Calculated properties

monoclinic HfO2 in P21/c, Lu on Hf's site next to Sc on Hf's site by PBE0 (remark: the host may rearrange around Lu_Hf–Sc_Hf(+2); the host may rearrange around Sc_Hf(+1)) -> binding energy Eb ((Lu_Hf-Sc_Hf)[+2] from Lu_Hf[+1] + Sc_Hf[+1], > 0 is attractive) 0.91 eV